Simulation summary

crystal  symmetry  functional  E_f [eV/atom]
Mo₂Si  I4/mcm  RPA@r2SCAN  -0.28
Zn₂Be₂Te₃Se  C2  hybrid DFT (HSE06)  -0.62